HSE06+D3(BJ) predicts that the neutral aluminum vacancy (6-fold site) in theta-alumina (30-atom supercell) has a calculated largest spacing between adjacent energy levels near the Fermi level of 4.830 eV, a calculated energy gap between occupied and unoccupied states of 0.811 eV, a cell spin magnetic moment of 3 Bohr magnetons and a largest on-site spin moment of 0.645 Bohr magnetons. Experiment gives undoped Al2O3 (θ, C2/m) a band gap of 7.4 eV.

DFT-r2SCAN gives Ba2SrTi3O9 in P4mm a calculated largest spacing between adjacent energy levels near the Fermi level of 2.253 eV and a calculated energy gap between occupied and unoccupied states of 2.253 eV.

HSE03 gives In2GeSiO7 in Cm a calculated largest spacing between adjacent energy levels near the Fermi level of 3.690 eV and a calculated energy gap between occupied and unoccupied states of 3.690 eV.

HSE06@PBE gives In2Ga2AlP5 in Cm a calculated largest spacing between adjacent energy levels near the Fermi level of 2.115 eV and a calculated energy gap between occupied and unoccupied states of 2.115 eV.

PBE0@PBE predicts that tellurium at the bromine position (next to 2 Cd) in MgCdBr2I2 in Pmm2 (25% Te substitution) (remark: doubtful) has a calculated largest spacing between adjacent energy levels near the Fermi level of 1.974 eV.

DFT-PBE gives the neutral oxygen vacancy (site 2 of 8) in Ga3InGeO8 in P1 (26-atom supercell) a calculated largest spacing between adjacent energy levels near the Fermi level of 2.024 eV and a calculated energy gap between occupied and unoccupied states of 2.024 eV.

r2SCAN0 predicts that tungsten at the tantalum position (site 3 of 3) in Ta3SbO10 in Pm (1-in-6 replacement) has a calculated largest spacing between adjacent energy levels near the Fermi level of 2.368 eV and a calculated energy gap between occupied and unoccupied states of 0.000 eV.

DFT (LDA) predicts that In3AlN4 in Pm has a calculated largest spacing between adjacent energy levels near the Fermi level of 0.393 eV and a calculated energy gap between occupied and unoccupied states of 0.393 eV.

mBJ predicts that ordered Mg0.75Zn0.25O in P3m1 has a calculated largest spacing between adjacent energy levels near the Fermi level of 3.907 eV and a calculated energy gap between occupied and unoccupied states of 3.907 eV.

r2SCANh gives chlorine at the sulfur position (site 1 of 3) in SnGeS3Se in P1 (1-in-18 replacement) (remark: doubtful) a calculated largest spacing between adjacent energy levels near the Fermi level of 1.271 eV.

PBE0@PBE predicts that mercury at the thallium position in thallium hexafluorosilicate in Fm-3m (1-in-8 replacement) has a calculated largest spacing between adjacent energy levels near the Fermi level of 2.841 eV, a calculated energy gap between occupied and unoccupied states of 2.259 eV, a cell spin magnetic moment of 1 Bohr magnetons and a largest on-site spin moment of 0.460 Bohr magnetons.

HSE06@PBE predicts that ordered Mg0.5Zn0.5Se in R3m has a calculated largest spacing between adjacent energy levels near the Fermi level of 2.638 eV and a calculated energy gap between occupied and unoccupied states of 2.638 eV.

DFT-PBE predicts that MgMnTi2O6 in R3 has a calculated largest spacing between adjacent energy levels near the Fermi level of 1.272 eV and a calculated energy gap between occupied and unoccupied states of 1.272 eV.

DFT-HSE06 gives ordered Sn0.5Si0.5O2 in Cmmm a calculated largest spacing between adjacent energy levels near the Fermi level of 4.107 eV and a calculated energy gap between occupied and unoccupied states of 4.107 eV.

DFT-PBE gives the neutral oxygen vacancy (site 4 of 4) in ordered Ge0.75Si0.25O2 in C2 (24-atom supercell) a calculated largest spacing between adjacent energy levels near the Fermi level of 3.646 eV and a calculated energy gap between occupied and unoccupied states of 3.646 eV.

HSE06@PBE gives neutral tin on the silicon site (site 1 of 4) in ordered Sn0.2Si0.8C in R3m (40-atom supercell) a calculated largest spacing between adjacent energy levels near the Fermi level of 1.644 eV and a calculated energy gap between occupied and unoccupied states of 1.644 eV.